Simulation summary

With r2SCAN+rVV10, we obtain for orthorhombic InLaMgSe3 (Cmcm, No. 63) an electron mass (along a) of 0.39 m_e, an electron mass (along c) of 1.0 m_e and an electron mass (along b) of 1.5 m_e.